crystal & symmetry & case & functional & Voronoi spin population of the atom [electrons] \\
\hline
3C-SiC & F-43m & Au substituting for Si, 3C polytype, charge -2, spin 1/2, about Cs symmetry, nucleus: Si with 4 C at 1.82 to 1.90 Å, 1.82 Å from the atom with the most spin & PBEsol on HSE06 geometries & 0.001 \\